reaction cyclo[C(CHC)CCCHCH]* → cyclo[CCCCHCH]* + CHC* on Ru(10-15) precovered with 8.9 O per nm², cell cross-section 1.35 nm^2 by RPBE//rev-vdW-DF2 (remark: not checked against measurements; the layer rearranges into a higher form than its reference, and a lower one may exist; the search may have missed a lower arrangement of the layer) → reaction energy (each species adsorbed separately) 0.60 eV